We ran rev-vdW-DF2//r2SCAN+rVV10 on SiF4 adsorbed on amorphous SiO2 functionalized with Si-CH3 groups at 4.1 per nm² (coverage 0.69 per nm², intact) (remark: not checked against measurements; one small patch, and a learned potential made the glass) and found that its binding energy to the surface (negative if bound) is -0.32 eV. When perovskite SrSnO3 ((111) film at 0% biaxial strain, space group Pnma) is calculated with LDA (remark: not checked against measurements), the ΔE_strain relative to the unstrained structure is 0.1 meV per formula unit and the average biaxial stress (+ tensile, − compressive) is 0.3 GPa. We ran PBE0-D3(BJ)//ωB97X-D3(BJ) on the reaction GeHF(g) + e⁻ → GeH⁺(g) + F⁻(g) + e⁻ (remark: not checked against measurements) and found that its reaction threshold energy from thermochemistry at 0 K is 9.77 eV. We ran r2SCAN on interstitial F in amorphous Ga-Zn oxide (Ga:Zn = 1:2) (charge -1, as a fluoride ion, with F bonded to Zn at 2.04 Å, Zn at 2.07 Å, Zn at 2.23 Å) (remark: a learned potential made the glass) and found that its maximum harmonic wavenumber ν̃_max of the defect atoms, host held fixed is 324 cm^-1 and its net atomic charge of that F from Bader analysis is -0.79 e.